With DFT (LDA), we obtain for Ge2Ga2Te5 [P-3m1, No. 164] (-1.2% biaxial strain in the (0001) plane) (remark: doubtful) a DOS near EF (about ±0.2 eV) of 0.380 states/eV per atom and a strain energy Es of 2.272 meV per atom.